At the PBEsol on HSE06 geometries level, an In–S defect pair (In$_{Hf}$–S$_{O}$) in baddeleyite-type HfO$_{2}$ (charge 0, spin 1/2, on the O site with 3 Hf at a mean 2.08 Å, about C1 symmetry, nucleus: Hf with 6 O at 2.07 to 2.19 Å and 1 S at 2.46 Å, 2.46 Å from the atom with the most spin) (remark: this charge is never the stable one; the isotropic part lacks core polarization) shows an isotropic component of the ¹⁷⁷Hf hyperfine tensor of -9.41 MHz and a ¹⁷⁷Hf dipolar HFC A$_{dip}$ (A∥ = A$_{iso}$ + 2A_dip) of -0.45 MHz.